compound  space group  method  formation energy [eV per atom]
Ga2CoMg  No. 139  r2SCAN meta-GGA  0.01